compound  space group  system  functional  remark  surface energy [J/m²]
HfTaAu  P4/nmm  (100) surface, 10.3 Å film  mBEEF  doubtful: it includes the strain energy of another functional's geometry  2.12
Fe4Co  Fmmm, orthorhombic  (010) facet, 7.9 Å film  MACE-MPA-0 (machine-learned potential)  -  2.42
Ca3Cu4Ga4  I-43m, cubic  (001) facet, 11.1 Å film  HISS  doubtful: it includes the strain energy of another functional's geometry  1.26
BaCaTe4  P4/nbm, tetragonal  (100) facet, 3.4 Å film  DFT-r2SCAN  -  0.49
AlHfNbO6  P4_2nm, tetragonal  (100) facet, 4.7 Å film  MACE-MPA-0 (machine-learned potential)  -  0.97
PtAgO2  P2/m, monoclinic  (001) facet, 19.5 Å film  DFT-r2SCAN  -  0.69
CaPb4S5  Immm  (100) surface, 8.3 Å film  SG4  -  0.44
Sc3Hf2NbN6  C2/m  (010) surface, 4.7 Å film  DFT-HSE06  doubtful: it includes the strain energy of another functional's geometry  3.17
avogadrite (KBF4)  -  (100) facet, 8.6 Å film  vdW-DF3-opt2  doubtful: it includes the strain energy of another functional's geometry  0.31
Sc3ZnAl2  P4/mmm, tetragonal  (101) facet, 12.5 Å film  DFT (LDA)  doubtful: it includes the strain energy of another functional's geometry  1.80
Hf5Zn3  P4/mmm  (110) surface, 6.8 Å film  DFT-PBEsol  -  2.01
Mg2Rh  Cmcm, orthorhombic  (001) facet, 13.4 Å film  WC  doubtful: it includes the strain energy of another functional's geometry  1.05
CuZnTe2  P3m1, trigonal  (11-20) facet, 6.2 Å film  HSEsol  doubtful: it includes the strain energy of another functional's geometry  0.41
TiRu5Al4  P4/mmm, tetragonal  (110) facet, 6.4 Å film  PET-OMAD-S (machine-learned potential)  -  2.44
YPtAg2  I4/mmm, tetragonal  (100) facet, 8.0 Å film  WC  doubtful: it includes the strain energy of another functional's geometry  1.56
Ag2CuSnSe4  I-42m, tetragonal  (100) facet, 5.7 Å film  DFT-HSE06  doubtful: it includes the strain energy of another functional's geometry  0.46
Pb4S3Se  Pmmn, orthorhombic  (010) facet, 9.0 Å film  DFT-HSE06  -  0.21
PbF3  Fm-3m, cubic  (001) facet, 9.0 Å film  DFT-HSE06  -  0.16
Ca2Pd2Ga  C2/c, monoclinic  (100) facet, 4.8 Å film  rev-vdW-DF2  doubtful: it includes the strain energy of another functional's geometry  1.00
Pt2Cu  Cmcm, orthorhombic  (010) facet, 11.5 Å film  SevenNet-l3i5 (machine-learned potential)  -  1.52
PdNi4  C2/m, monoclinic  (100) facet, 3.6 Å film  PBEsol+SOC  -  2.33
ZrB12  Fm-3m, cubic  (001) facet, 3.7 Å film  DFT-r2SCAN  -  3.85
Nb3Ru  Cmcm, orthorhombic  (001) facet, 4.5 Å film  MS-B86bl  doubtful: it includes the strain energy of another functional's geometry  2.46
Pd2Sn  P-62m  (10-10) surface, 12.8 Å film  BEEF-vdW  doubtful: it includes the strain energy of another functional's geometry  1.16